Simulation summary

| compound | symmetry | functional | softest optical mode frequency at q = 0 (negative if unstable) [cm^-1] |
|---|---|---|---|
| Ca2O3Zn | C2/m | MACE-MPA-0 (machine-learned potential) | 83.44 |